{"formula": "SiBr2I2(ads) → SiBrI2(ads) + Br(ads) on Si-terminated TaSi2(10-12)", "xc": "RPBE//rev-vdW-DF2", "remark": "not checked against measurements", "reaction energy for separately adsorbed reactants and products [eV]": -1.16}
{"formula": "HfF4 adsorption complex on clean Cu(111)", "case": "1.14 intact molecules per nm²", "xc": "r2SCAN+rVV10", "net Bader charge of the adsorbate [e]": -0.22, "change in surface work function due to the adsorbate [eV]": 0.77}
{"formula": "gold (Au)", "sg": "#225", "case": "Ag substituting for Au at the (111) coherent twin boundary", "xc": "r2SCAN (VASP)", "remark": "this method missed its lab check; no larger than its uncertainty", "change in fault energy per 1% of sites, estimated for a dilute random solid solution [mJ/m²]": 0.0}
{"formula": "α-cristobalite SiO2(101) with 4.9 single silanols per nm², after adsorbing 2.5 HCl per nm²", "case": "removal of one surface atom as H2O(g), 1.63 nm² cell", "xc": "RPBE//r2SCAN+rVV10", "remark": "not checked against measurements; an upper bound", "lowest removal energy found among the sites, with any ligands supplied by the surface [eV]": 0.46}
{"formula": "the gas-phase dissociation RuMe(CO) → Ru(CO) + CH3", "xc": "r2SCAN-D4//ωB97X-D3(BJ)", "remark": "not checked against measurements", "bond cleavage energy at 0 K [eV]": 2.26}
{"formula": "CH2C on the Ni/Si-terminated (111) surface of NiSi", "xc": "optB88-vdW//rev-vdW-DF2", "remark": "the same calculation in rev-vdW-DF2 missed its lab check", "E_f (vs. CH4(g), H2(g)) [eV]": 1.90}
{"formula": "indium phosphide (InP)", "sg": "#216", "case": "substitutional Sb on the P sublattice at an anti-phase boundary on (110), after in-plane rigid-body translation from the ideal configuration, in the 0 charge state", "xc": "HSE06 on r2SCAN geometries", "remark": "not checked against measurements; the reference site may not be converged", "segregation energy at the site closest to the fault plane (negative = bound) [eV]": -0.176}
{"formula": "the gas-phase reaction Zr(MeCp)2Me(OMe) + HF → Zr(MeCp)MeF(OMe) + MeCpH", "xc": "CCSD(T)//PBE0-D3(BJ)", "remark": "not checked against measurements", "ΔrH(298 K) [kJ/mol]": -18.8}
{"formula": "w-aluminum nitride", "case": "boron dopant on an aluminum site complexed with an aluminum monovacancy, charge 0, spin 3/2, about C1 symmetry, nucleus: Al with 4 N at 1.87 to 1.93 Å, 1.93 Å from the atom with the most spin", "xc": "r2SCAN on HSE06 geometries", "²⁷Al quadrupolar coupling constant [MHz]": 4.31, "N↑ − N↓ in the atom's Voronoi cell [electrons]": -0.003}
{"formula": "reaction HI* → H* + I* on Si-terminated HfSi(210) (axes b < c < a)", "xc": "RPBE//rev-vdW-DF2", "remark": "not checked against measurements", "reaction energy for separately adsorbed reactants and products [eV]": -1.24}
{"formula": "amorphous Ga-Zn oxide (Ga:Zn = 1:5)", "case": "Zn atom (bonded to 4 O; 3.30 Å from the defect) at interstitial H (charge -1; as a hydroxyl; nearest metals Zn at 2.4 Å, Zn at 2.4 Å, Zn at 2.6 Å, Zn at 2.6 Å and Zn at 3.3 Å)", "xc": "DFT (r2SCAN)", "remark": "not checked against measurements; a learned potential made the glass; it may ionize in a larger cell; metals trap two of the electrons, and in HSE06 such forms are almost never as stable as charge +1; includes a lasting rearrangement of the glass; without the cell's charged background, about 0.2 eV higher per unit of positive charge; with the core hole its sign may differ", "initial-state Zn 1s binding energy relative to the average for zinc in the defect-free film [eV]": 0.25, "change in the atom's initial-state Zn 1s binding energy on introducing the defect [eV]": 0.08}
{"formula": "HCO adsorption on Si-terminated MnP-type RhSi(011), axes ordered b < a < c", "xc": "rev-vdW-DF2", "minimum adsorbate–surface C–Rh distance [Å]": 1.96, "minimum adsorbate–surface C–Si distance [Å]": 2.39, "minimum adsorbate–surface O–Si distance [Å]": 1.83, "C–H bond distance in the adsorbate [Å]": 1.10, "C–O bond distance in the adsorbate [Å]": 1.30}